formula & space group & system & method & result \\
\hline
LiBr & - & sheet, +3.2% biaxial strain in its plane & LAK & lowest optical phonon at the zone centre (negative if imaginary) 82.34 cm⁻¹ \\
ZrHfO4 & P-4m2 & +2% biaxial strain in the (001) plane & AM05 & energy relative to the unstrained cell 14.95 meV/atom; mean in-plane stress, positive in tension 10.78 GPa \\